First-principles data

PdCu6Zn2 (Immm) | r²SCAN | ħω_p (intraband, unscreened): 7.33 eV | minimum Drude plasma frequency over polarization directions: 6.97 eV | lowest plasmon energy ħω_pl: 10.33 eV | negative of the ratio of the real to the imaginary part of the permittivity at 633 nm: 1.3 | solar absorptance α_s (opaque): 22 % | VLT (10 nm film): 33 %
ScPd2Cd (Fm-3m) | r²SCAN | ħω_p (intraband, unscreened): 6.54 eV | lowest plasmon energy ħω_pl: 10.72 eV | negative of the ratio of the real to the imaginary part of the permittivity at 633 nm: 0.08 | solar absorptance α_s (opaque): 36 % | VLT (10 nm film): 47 % | mean imaginary part of the interband dielectric function from 800 to 2500 nm: 12
Ca2ScPd9 (No. 123) | r²SCAN | ħω_p (intraband, unscreened): 4.13 eV | minimum Drude plasma frequency over polarization directions: 4.07 eV | lowest plasmon energy ħω_pl: 8.95 eV | solar absorptance α_s (opaque): 46 % | VLT (10 nm film): 23 % | hyperbolic bandwidth: 0.00 eV
SrAu5Sb2 (No. 71) | r²SCAN | ħω_p (intraband, unscreened): 4.56 eV | minimum Drude plasma frequency over polarization directions: 4.19 eV | lowest plasmon energy ħω_pl: 10.32 eV | negative of the ratio of the real to the imaginary part of the permittivity at 633 nm: 0.13 | solar absorptance α_s (opaque): 42 % | VLT (10 nm film): 26 %
Zr5Ru (P4/mmm) | r²SCAN | ħω_p (intraband, unscreened): 4.34 eV | minimum Drude plasma frequency over polarization directions: 2.73 eV | lowest plasmon energy ħω_pl: 16.84 eV | solar absorptance α_s (opaque): 38 % | VLT (10 nm film): 21 % | hyperbolic bandwidth: 0.00 eV
BaPd3Al5 (Cmcm) | r²SCAN | ħω_p (intraband, unscreened): 4.27 eV | minimum Drude plasma frequency over polarization directions: 2.61 eV | lowest plasmon energy ħω_pl: 12.75 eV | negative of the ratio of the real to the imaginary part of the permittivity at 633 nm: 0.85 | solar absorptance α_s (opaque): 35 % | VLT (10 nm film): 43 %
Th2CuAuAl6 (P4mm) | r²SCAN | ħω_p (intraband, unscreened): 2.91 eV | minimum Drude plasma frequency over polarization directions: 2.69 eV | lowest plasmon energy ħω_pl: 14.49 eV | negative of the ratio of the real to the imaginary part of the permittivity at 633 nm: 0.09 | solar absorptance α_s (opaque): 38 % | VLT (10 nm film): 20 %
La6GeAs3P2 (No. 12) | r²SCAN+rVV10 | ħω_p (intraband, unscreened): 2.17 eV | minimum Drude plasma frequency over polarization directions: 1.95 eV | lowest plasmon energy ħω_pl: 10.53 eV | solar absorptance α_s (opaque): 65 % | VLT (10 nm film): 50 % | hyperbolic bandwidth: 0.00 eV
LuTiSi (No. 129) | r²SCAN | ħω_p (intraband, unscreened): 2.85 eV | minimum Drude plasma frequency over polarization directions: 1.77 eV | lowest plasmon energy ħω_pl: 16.20 eV | solar absorptance α_s (opaque): 50 % | VLT (10 nm film): 23 % | hyperbolic bandwidth: 0.00 eV
Ba3Ni2P4 (No. 12) | r²SCAN | ħω_p (intraband, unscreened): 3.22 eV | minimum Drude plasma frequency over polarization directions: 1.26 eV | lowest plasmon energy ħω_pl: 11.97 eV | solar absorptance α_s (opaque): 59 % | VLT (10 nm film): 49 % | hyperbolic bandwidth: 0.00 eV
W2Si (I4/mcm) | r²SCAN | ħω_p (intraband, unscreened): 5.59 eV | minimum Drude plasma frequency over polarization directions: 4.84 eV | lowest plasmon energy ħω_pl: 23.83 eV | solar absorptance α_s (opaque): 41 % | VLT (10 nm film): 20 % | hyperbolic bandwidth: 0.00 eV
Hf2NbN3 (No. 12) | r²SCAN | ħω_p (intraband, unscreened): 6.65 eV | minimum Drude plasma frequency over polarization directions: 5.53 eV | lowest plasmon energy ħω_pl: 16.55 eV | negative of the ratio of the real to the imaginary part of the permittivity at 633 nm: 1.6 | solar absorptance α_s (opaque): 23 % | VLT (10 nm film): 33 %